film of MgF2(110) [P42/mnm] on Bi2O2Se(101) [I4/mmm] by r2SCAN+rVV10 with HSE06 band edges → valence offset (film less substrate) -5.77 eV, conduction offset (film less substrate) 2.91 eV
KHoS2(0001) [R-3m] on ZnSe(111)B [F-43m], lattice match 3 by r2SCAN+rVV10 → work of separation 1.01 J/m², shortest distance across 2.15 Å, interface dipole -4.40 eV
AsSe2 in C2 by r2SCAN+D4 → bulk modulus 17 GPa
Au(100) [Fm-3m] on Nd2O2Te(103) [I4/mmm], lattice match 3 by r2SCAN+rVV10 (remark: this method failed a lab check: work of separation) → work of separation 1.22 J/m²
ZrSi2(021) [Cmcm] deposited on BaTiF6(11-20) [R-3m], lattice match 3 by r2SCAN+rVV10 with HSE06 band edges (remark: this method failed a lab check: a barrier's change between two metals on one substrate) → electron barrier 0.586 eV, hole barrier 6.05 eV
Au(110) [Fm-3m] on PdS2(001) [Pbca] by r2SCAN+rVV10 → shortest distance across 2.42 Å, interface dipole 0.346 eV
BaTiO3–KNbxSb1−xO3 (x = 0.5) heterointerface (substrate: KNb0.5Sb0.5O3(001)) by a dielectric-dependent hybrid + SOC → hole barrier from the first layer into the second 0.619 eV, computed first layer's gap 3.20 eV, computed second layer's gap 4.53 eV
Fm-3m Co2FeAl(111) on Pmn21 Ag3PSe4(010) by r2SCAN+rVV10 → shortest distance across 2.12 Å, interface dipole -1.25 eV
film of SrCN2(11-20) [R-3m] on GaSb(110) [F-43m] by r2SCAN+rVV10 with HSE06 band edges → valence offset (film less substrate) -2.53 eV, conduction offset (film less substrate) 1.27 eV
PtAs2(110) [Pa-3] on WSe2(0001) [P63/mmc], lattice match 2 by r2SCAN+rVV10 → work of separation 0.324 J/m², shortest distance across 3.07 Å, interface dipole 0.116 eV
bilayer GeP by r2SCAN+rVV10 (remark: this method failed a lab check: normal stiffness) → normal stiffness 29.5 GPa/nm
SrZrO3/K0.5Na0.5SbO3 on KTaO3(001) by a dielectric-dependent hybrid + SOC (remark: this method failed a lab check: barrier for electrons) → electron barrier from the first layer into the second -4.00 eV
P63/mmc MoSe2(0001) on R-3c Al2O3(0001) by r2SCAN+rVV10 → work of separation 0.477 J/m², shortest distance across 2.80 Å, interface dipole -0.379 eV
KLaTe2(10-14) [R-3m] on CdTe(110) [F-43m] by r2SCAN+rVV10 → work of separation 0.424 J/m², shortest distance across 2.92 Å, interface dipole -0.909 eV
HfS2/MoxW1−xS2 (x = 0.25) heterobilayer by r2SCAN+rVV10 with HSE06 band edges → electron barrier from the lower sheet into the upper -0.931 eV
Mg(10-10) [P63/mmc] on CuAl(10-1) [C2/m] by r2SCAN+rVV10 → work of separation 1.79 J/m², shortest distance across 2.53 Å, contact potential -0.835 eV
IrO2(110) [P42/mnm] on Nb5B6(010) [Cmmm] by r2SCAN+rVV10 → work of separation 5.41 J/m², shortest distance across 2.13 Å, contact potential 2.05 eV
PtP2(110) [Pa-3] on MgGeN2(010) [Pna21] by r2SCAN+rVV10 → work of separation 1.89 J/m², shortest distance across 1.64 Å, interface dipole 1.04 eV
NiAl(110) [Pm-3m] deposited on ZrMo2O8(001) [C2/c] by r2SCAN+rVV10 with HSE06 band edges (remark: this method failed a lab check: a barrier's change between two metals on one substrate) → electron barrier 0.285 eV, hole barrier 4.04 eV
R-3c RhF3(01-12) on R-3c Al2O3(01-12) by r2SCAN+rVV10 with HSE06 band edges → valence offset (film less substrate) 0.817 eV, conduction offset (film less substrate) -4.18 eV
film of NaBr(100) [Fm-3m] on WS2(0001) [P63/mmc] by r2SCAN+rVV10 with HSE06 band edges → valence offset (film less substrate) -1.36 eV, conduction offset (film less substrate) 2.47 eV
YP(100) [Fm-3m] on TmIn3(100) [Pm-3m] by r2SCAN+rVV10 → work of separation 1.22 J/m², shortest distance across 2.78 Å, contact potential 0.423 eV
Pnma GeSe(100) on F-43m CdTe(110) by r2SCAN+rVV10 → work of separation 0.226 J/m², shortest distance across 3.28 Å, interface dipole 0.219 eV
GaAs/Al0.875Ga0.125P0.6875Sb0.3125 on GaAs(001) by HSE06 + SOC → electron barrier from the first layer into the second 0.0317 eV, hole barrier from the first layer into the second 0.124 eV, computed first layer's gap 1.30 eV, computed second layer's gap 1.46 eV
ScPd3(110) [Pm-3m] on ZnAl2O4(110) [Fd-3m] by r2SCAN+rVV10 (remark: this method failed a lab check: work of separation) → work of separation 2.26 J/m²
Ni3P(110) [I-4] on PtAs2(100) [Pa-3] by r2SCAN+rVV10 (remark: this method failed a lab check: work of separation) → work of separation 2.05 J/m²
InPO4(011) [Cmcm] on Si(100) [Fd-3m] by r2SCAN+rVV10 → work of separation 1.85 J/m², shortest distance across 1.71 Å, interface dipole 0.715 eV
Pd3B(001) [Pnma] on HfGe2(010) [Cmcm] by r2SCAN+rVV10 → work of separation 3.14 J/m², shortest distance across 2.30 Å, contact potential 1.16 eV
Sr3SiO5(100) [P4/ncc] on Gd3GaO6(110) [Cmc21] by r2SCAN+rVV10 → work of separation 1.69 J/m², shortest distance across 2.23 Å, interface dipole -0.707 eV
GdTaO4(001) [P2/c] on AlGaN2(100) [Pmc21] [wurtzite (11-20)] by r2SCAN+rVV10 → work of separation 3.16 J/m², shortest distance across 1.78 Å, interface dipole 0.594 eV
Hg0.25Cd0.6875Mg0.0625Te/InSb on MgTe(110) by HSE06 + SOC → hole barrier from the first layer into the second -0.572 eV, computed first layer's gap 0.884 eV, computed second layer's gap 0.115 eV
InOBr/SbI3 heterobilayer by r2SCAN+rVV10 with HSE06 band edges → electron barrier from the lower sheet into the upper -0.280 eV